Formula, Case, Functional, Shortest bond from adsorbate Co to surface Co [Å], Shortest bond from adsorbate N to surface Co [Å], Longest C-C bond length within the adsorbate [Å], Longest C-N bond length within the adsorbate [Å], Longest Co-N bond length within the adsorbate [Å]
Co(iPr-amd)2 adsorbed on Co/Si-terminated CoSi(100) precovered with 20.5 Co per nm², "1.56 nm² cell, iPr-amd: N,N'-diisopropylacetamidinate", rev-vdW-DF2, 2.32, 1.92, 1.54, 1.50, 2.04